Within r²SCAN on HSE06 geometries, the C–H complex (C_i–H_i) in 4H-SiC (P63mc, hexagonal) (4H polytype, charge 0, spin 1/2, about Cs symmetry, nucleus: H with 1 C at 1.09 Å, part of the defect, 2.04 Å from the atom with the most spin) is found to have an A_iso(¹H) of -7.19 MHz, a ¹H anisotropic hyperfine constant b (A∥ = a + 2b) of 3.63 MHz and a local spin population from Voronoi analysis of 0.004 electrons.
Within DFT-r2SCAN, a Ga atom (neighbours O at 1.89, 1.93, 1.95, 2.07 and 2.31 Å; H at 1.70 Å; nearest metal In at 3.21 Å; 1.7 Å from the defect) at interstitial H (charge -1; as H on metal; nearest metals Ga at 1.7 Å, In at 2.0 Å, Ga at 2.7 Å, In at 3.3 Å and In at 3.3 Å) in amorphous oxide of In and Ga in the atomic ratio 1:1 (remark: not checked against measurements; a learned potential made the glass; usually not the lowest form at this charge; without the cell's charged background, about 0.2 eV higher per unit of positive charge; with the core hole its sign may differ) is found to have an initial-state Ga 1s core-level binding energy shift relative to the Ga average in the defect-free film of -0.16 eV and a ΔEB(Ga 1s, initial state) with respect to the same site in the defect-free cell of -0.32 eV.
Within B2GP-PLYP-D3(BJ)//ωB97X-D3(BJ), gaseous Ru(allyl)Br(CO)3 (name: (allyl)bromotricarbonylruthenium) (remark: not checked against measurements) is found to have a vertical ionization energy of 8.88 eV, an adiabatic IP of 8.47 eV, an EA (adiabatic, to the rearranged anion) of 1.23 eV and a vertical detachment energy (VDE) of the structurally rearranged anion of 2.75 eV.
An In atom (neighbours O at 2.16, 2.16, 2.17 and 2.17 Å; nearest metal In at 3.14 Å; 1.96 Å from the defect) with the most spin in its sphere at an O vacancy (charge +1; the missing O was bonded to 3 In; nearest metals In at 2.0 Å, In at 2.1 Å, In at 2.5 Å, In at 3.4 Å and In at 3.7 Å) in amorphous In2O3 was studied in LAK on r²SCAN geometries (remark: a learned potential made the glass; this form is never the stable one in HSE06), where its local s spin magnetization inside the PAW sphere equals 0.067 electrons, its α minus β p-electron population in the atom's PAW sphere equals 0.068 electrons and its local d spin magnetization in the PAW sphere equals 0.004 electrons.
Within r²SCAN + a Boltzmann size-effect model, SrAg5 (P6/mmm, hexagonal) (single-crystalline, (11-20) top surface, I ∥ [0001], specularity parameter p = 0 at all surfaces) (remark: not checked against measurements; its bulk resistivity comes from a calculation that missed its lab check) is found to have a ρ_film (5 nm, 295 K) of 10.4 μΩ cm, a ρ_film (10 nm, 295 K) of 7.60 μΩ cm and a ρ_film (20 nm, 295 K) of 6.11 μΩ cm.
Within RPBE, a single Cu atom adsorbed on the pristine β-Mo2N(001) surface (remark: the same calculation in r2SCAN+rVV10 missed its lab check on barriers) is found to have an adatom migration barrier for hopping in the most favorable direction of 0.836 eV and a surface migration energy by the hopping mechanism, second easiest direction of 0.921 eV.
Within DFT-r2SCAN, an In atom (bonded to 5 O; 2.80 Å from the defect) at interstitial H (charge -1; as a hydroxyl; nearest metals Zn at 2.6 Å, In at 2.8 Å, Ga at 2.9 Å, Ga at 2.9 Å and In at 3.1 Å) in low-density a-InGaZnO4 (ρ = 5.53 g/cm³) (remark: not checked against measurements; a learned potential made the glass; it may ionize in a larger cell; metals trap two of the electrons, and in HSE06 such forms are almost never as stable as charge +1; without the cell's charged background, about 0.2 eV higher per unit of positive charge; with the core hole its sign may differ) is found to have an initial-state In 1s core-level binding energy shift relative to the In average in the defect-free film of 0.00 eV and a ΔEB(In 1s, initial state) with respect to the same site in the defect-free cell of -0.05 eV.
Within DFT-PBEsol, the band of the Ge-H stretch of GeH bonded to Ge and two Si (2 modes per cell) at the reacting site before the step H* + H* → H2(g) (at the two atoms of one dimer (Ge-H and Ge-H)) on otherwise clean Si(001)-(2×1) surface (cell area 2.4 nm²) is found to have an intensity-weighted harmonic frequency ΣI_iω_i/ΣI_i of 2014 cm-1.
A C atom (in C14H16Ru; bonded to H, 2 C and Ru, and to Ru of the surface) of reacted Ru(EtCp)2 (split into C14H16Ru (on Ru) and 2 × H (on Ru)) on adsorbate-free Ru(0001) (adsorption density 0.99 nm⁻²) was studied in r²SCAN+rVV10 (remark: other products may be lower), where its interatomic distance between bonded C and H atoms equals 1.12 Å, its lower end of the C–C bond-length range equals 1.43 Å, its d_max(C–C) equals 1.45 Å, its interatomic distance between bonded C and Ru atoms equals 2.20 Å, its r(C_ads–Ru_surf) equals 2.46 Å and its height along the surface normal, measured from the adsorbate-free slab's topmost heavy atom equals 2.4 Å.
Within ωB97M-V/C-PCM//B3LYP-D4, the aqueous cleavage of the Si-O bond of Si(C2H5)(OH)2-OSiH3 (a cluster model of a low-k film or a silane's monolayer) by H3PO4 (3 further explicit waters, etchant at 1 mol/L, associative path) (remark: this method missed its lab check) is found to have a Δ‡G at 25 °C (greatest increase from the reactants or any preceding local minimum) of 85.5 kJ/mol and a log10 of the Eyring rate constant per bond (s⁻¹) at 25 °C and 1 M etchant of -2.2.
the gas-phase reaction ReF → Re + F was studied in ωB97M-V//PBE0-D3(BJ) (remark: a ground state's spin is unsure), where its DH_298 (bond dissociation enthalpy) equals 405.9 kJ/mol, its G(products) − G(reactants) at 298 K and 1 bar equals 378 kJ/mol, its G(products) − G(reactants) at 500 K and 1 bar equals 358 kJ/mol and its G(products) − G(reactants) at 700 K and 1 bar equals 338 kJ/mol.
Within PBEsol on rescaled r²SCAN geometries, a free-standing 1.07 nm thick (111) film of NiAl (Pm-3m) (13 atomic layers, both faces Al-terminated, with 7.1 F atoms/nm² adsorbed in an ordered layer on the top face, 300 K, current along [10-1]) (remark: not checked against measurements) is found to have a ballistic conductance per unit width of 9.46 G₀/nm, a Sharvin conductance per unit cross section GSh/A of 0.682 ×10¹⁵ S/m², a ballistic G/A as a fraction of the bulk value of 0.661, a conductivity ratio σ/σ_bulk assuming equal, constant relaxation times of 0.536 and a G_bal/G_bal,clean along the same crystal direction of 0.998.
Within r²SCAN + SOC + Boltzmann transport with a constant mean free path, Y3Cu4Ge4 (Immm) (r2SCAN structure, axes a < b < c) (remark: the same calculation in r2SCAN missed its lab check; so anisotropic that a polycrystal's value can lie far from the mean) is found to have an apparent carrier concentration from the magnitude of the mean Hall coefficient at 295 K of 0.730 ×10²² cm⁻³ and a Hall mobility per nanometre of carrier mean free path (T = 295 K) of 2.81 cm² V⁻¹ s⁻¹.
Within r²SCAN on HSE06 geometries, Cu on Zn's site in wurtzite ZnO (P63mc) (charge 0, spin 1/2, about Cs symmetry, nucleus: O with 1 Cu at 1.89 Å and 3 Zn at 1.99 Å, 1.89 Å from the atom with the most spin) (remark: its structure isn't quite that of the measured centre; in a test radical the isotropic part was over 25% off the all-electron value) is found to have a Fermi contact hyperfine coupling a_iso of ¹⁷O of -48.1 MHz and an anisotropic part b of the ¹⁷O hyperfine interaction (A∥ = a_iso + 2b) of -23.0 MHz.
F on O's site next to Ga on Al's site in alpha-Al2O3 (R-3c) (charge +1) was studied in DFT-r2SCAN (remark: such values missed their lab check), where its O 1s BE(defective) − BE(pristine), initial state only, single atom, higher-valued of 2 kinds of site at 3.2 Å from the defect centre equals 0.56 eV, its initial-state O 1s core-level binding-energy shift relative to the perfect crystal, averaged over 2 atoms 3.6 Å from the defect center equals 0.41 eV and its initial-state O 1s BE shift vs. pristine bulk (one atom, 3.7 Å from defect center) equals 0.43 eV.
Within RPBE//rev-vdW-DF2, Ir(CH3CH(CH2)CH3)F5 adsorbed on Al/Ir-terminated IrAl(110) (remark: the same calculation in rev-vdW-DF2 missed its lab check; a bond is so stretched that an adsorbate may be little more than its pieces; some starts fell apart, so it may be short-lived) is found to have a formation energy (reference phases: Ir(s), CH4(g), HF(g), H2(g)) of 5.34 eV.
Within r²SCAN+rVV10, the reaction GeH4(g) → GeH3* + H* (dissociative adsorption; GeH3 goes to the Ge atom and H to the Si atom) at neighbouring atoms of two dimers in one row (bare Si and bare Ge) on unpassivated, adsorbate-free Si(001) surface, 2×1 (2.36 nm² surface cell) is found to have a ZPE shift of the forward reaction barrier, from the adsorbed state of -0.06 eV, a ΔZPE of the transition state relative to the separated reactants of -0.02 eV and a ZPE(adsorbed state before reaction) − ZPE(separated reactants) of 0.03 eV.
the gas-phase dissociative ionization e⁻ + La(OMe)3 → La(OMe)2⁺ + OCH3 + 2 e⁻ was studied in r²SCAN-D4//ωB97X-D3(BJ) (remark: not checked against measurements), where its thermochemical reaction threshold ΔE(0 K) equals 9.15 eV.
Within DFT-PBEsol, the clean distorted cubic TaN(100) surface with an adsorbed Mo_3 cluster (most stable configuration found, no reaction with the surface) (remark: the same calculation in r2SCAN+rVV10 missed its lab check; rests on an intact structure that is metastable against reacting with the surface; a soft, vacancy-free slab, unlike the real crystal) is found to have an Eb = [n E_adatom/slab − E_cluster/slab − (n − 1) E_slab]/n of 1.17 eV, an energy to remove one atom from the cluster as an isolated adatom of 1.71 eV, an energy per atom relative to the bulk metal of 2.06 eV and a mean adsorption energy per atom relative to free atoms (positive = exothermic) of 5.06 eV.
F on O's site next to F on O's site in Si2N2O (Cmc21) (charge 0, C1 symmetry, atom: the defect's F with the shorter distance to its nearest Si, with 1 Si as neighbours) was studied in HSE06 at r²SCAN's lattice, where its Einstein frequency along the stiffest axis (all other atoms fixed) equals 489 cm-1.
Within transition-state theory on r²SCAN+rVV10, the ligand transfer F* + Al(CH3)3 → CH3* + AlF(CH3)2, which hands CH3 to the added Zr atom (originally bonded to 6 F) on β-ZrF4(100) with one added ZrF4 unit (1.54 nm² cell) (remark: this method missed its lab check on barriers; a lower path may exist; the products lie above the transition state) is found to have a log10 of the rate constant (s⁻¹) from the adsorbed state at 150 °C of 6.3, a log10 of the rate constant (s⁻¹) from the adsorbed state at 250 °C of 7.6 and a log10 of the rate constant (s⁻¹) from the adsorbed state at 350 °C of 8.4.
Within r²SCAN+rVV10, an unsupported 5-cation-layer Hf0.5Zr0.5O2 (101) slab cleaved from the tetragonal P42/nmc phase (Miller indices referred to a 3.6 × 3.6 × 5.2 Å cell, alternating Hf and Zr planes, 5 H2O adsorbed per 45 Å² cell on each surface) (remark: not checked against measurements; some molecules are loosely bound and turn easily; sensitive to the arrangement of H) is found to have an average M–O_3c bond length at the lower-vacuum-level surface of 2.08 Å, a mean Bader charge on O atoms coordinated by 3 cations on the lower-vacuum-level face of -1.29 e, an average M–O_4c bond length at the lower-vacuum-level surface of 2.24 Å, a mean Bader charge on O atoms coordinated by 4 cations on the lower-vacuum-level face of -1.33 e, an average cation–OH bond length for OH coordinated to 1 cation on the lower-vacuum-level face of 2.13 Å and a mean q_Bader of OH bound to 1 cation (face with lower E_vac) of -0.70 e.
Within scalar-relativistic r²SCAN, an isolated pair of neutral Ag and Bi atoms (lowest electronic state found, relative to the separate atoms) (remark: not checked against measurements) is found to have an interaction potential at an internuclear distance of 0.9 Å of 525.2 eV, an interaction potential at an internuclear distance of 1 Å of 334.8 eV and an interaction potential at an internuclear distance of 1.1 Å of 217.8 eV.
An Er-for-Si substitution in GeSi3 (P-4m2, tetragonal) (at the 2g position of the ordered alloy, a site surrounded by 2 Si and 2 Ge atoms at 2.38 Å on average) was studied in DFT-HSE06 (remark: a charge may not be stable; this method missed its lab check; 4f levels left out), where its (0/+1) defect level above the top of the valence band equals 0.26 eV, its (0/+1) defect level below the bottom of the conduction band equals 0.66 eV, its (-1/0) defect level above the top of the valence band equals 0.26 eV and its (-1/0) defect level below the bottom of the conduction band equals 0.66 eV.
A surface Zr atom (bonded to 6 O, and to Cl of the adsorbate; 1.5 Å below the adsorbate-free surface's top heavy atom; one of 2 alike) beside the adsorbed product of the step O-H* + HfCl4 → O-HfCl3* + HCl on hydroxylated monoclinic ZrO2(-111) surface (4.5 bridging OH/nm²) (adsorption density 0.75 nm⁻²) was studied in r²SCAN ΔSCF on r²SCAN+rVV10 geometries (remark: its lab check passed, but had no case like this; its calibration, in a metal, may not carry over; the product may have lower forms; less sure for a transition metal in a compound), where its Zr 3d5/2 core-level binding energy (CLBE, from the surface's pre-adsorption vacuum level, aligned to one measured peak) equals 185.97 eV.
Within r²SCAN+rVV10, the 180° domain wall on (10-10) in wurtzite GaN (the zigzag inversion boundary IDB*) is found to have a mean bond length dav of Ga away from the domain wall of 1.944 Å, a d_mean(Ga) at the domain wall of 1.938 Å and a ⟨d(Ga)⟩, saddle point of wall motion of 1.929 Å.
The reaction Mo(C6H6)2 → C12H11Mo* + H* (by C-H scission) on bare C54-phase TiSi2(001) (1.57 nm² supercell) was studied in RPBE//r²SCAN+rVV10 (remark: not checked against measurements; a structure isn't fully relaxed; the slab has a lower form), where its ΔE_rxn (separated reactants → adsorbed products) equals -0.82 eV.
aqueous Si–Si bond cleavage in Si(SiH3)F2-SiH3 (a cluster model of silicon) by H2O with the assistance of H3PO4 (1 M etchant, 3 more waters treated explicitly, associative channel) was studied in ωB97M-V/SMD//B3LYP-D4 (remark: this method missed its lab check), where its Δ‡G at 25 °C (greatest increase from the reactants or any preceding local minimum) equals 85.2 kJ/mol, its log10 of the Eyring rate constant per bond (s⁻¹) at 25 °C and 1 M etchant equals -2.1 and its decimal logarithm of the second-order Eyring rate coefficient per bond in dm³ mol⁻¹ s⁻¹ at 25 °C and infinite dilution equals -2.1.
The densely packed step exposing a triangular microfacet (step B) on the (111) facet of Cu (Fm-3m, cubic) (non-reconstructed (221) vicinal slab, 1 ML step height, 7.3 Å terrace width) was studied in LDA on rescaled PBEsol geometries (remark: the same calculation in r2SCAN+rVV10 missed its lab check), where its ledge formation energy per edge repeat unit equals 326 meV and its formation energy per unit length of step edge equals 130.8 meV/Å.
The reaction P (adatom) + Si (top layer) → P (top layer) + Si (adatom) (incorporation of an adatom) on clean Si(001)-2×1, strained by −1.5% in its plane (2.29 nm² cell) was studied in r²SCAN+rVV10 (remark: not checked against measurements), where its incorporation energy (negative if favorable) equals -0.45 eV.
The reaction NH2(surface) + HBr(g) → Br(surface) + NH3(g) on (0001)-oriented AlN with NH2 (θ = 0.75) and NH3 (θ = 0.25) on separate top Al atoms, after Br-for-NH2 substitution at an areal density of 3.0 × 10¹⁴ cm⁻² (1.00 nm² surface cell) was studied in RPBE//r²SCAN+rVV10 (remark: not checked against measurements; a rebuilt layer, which a real surface needn't reach; the polar slab has an unscreened field), where its ΔEr averaged over coverage from 0 to this value equals -0.97 eV and its mean reaction energy between 1.0 nm⁻² and this coverage equals -1.06 eV.
The removal of one surface atom as Al(g) on S adsorbed on clean Al(110), coverage 17.8 nm⁻² (0.90 nm² surface cell) was studied in RPBE//r²SCAN+rVV10 (remark: not checked against measurements; a rebuilt layer, which a real surface needn't reach; an upper bound), where its lowest-energy removal cost among the sites examined, any ligands taken off the surface equals 3.82 eV.